DFT results

[PET-OMat-S (machine-learned potential)] tetragonal C3 Ge1 Si4 (#121), +0.5% uniaxial strain along [110]: strain-induced change in total energy = 0.270 meV/atom, uniaxial normal stress (compression negative) = 1.413 GPa
[PBEsol+U] rhombohedral BaTiO3, +1.6% biaxial strain in the (0001) plane (remark: doubtful): strain-induced change in total energy = 6.837 meV/atom, mean in-plane stress σ_∥ (positive = tensile) = 5.713 GPa
[MACE-MPA-0 (machine-learned potential)] orthorhombic Ga1 Mg1 Ru1 (#47), +0.8% biaxial strain in the (100) plane: strain-induced change in total energy = 0.872 meV/atom, mean in-plane stress σ_∥ (positive = tensile) = 0.935 GPa
[MACE-MPA-0 (machine-learned potential)] tetragonal As1 Nb1 Si1 (#129), -3% biaxial strain in the (110) plane, other dimensions held: strain-induced change in total energy = 46.39 meV/atom, mean in-plane stress σ_∥ (positive = tensile) = -16.11 GPa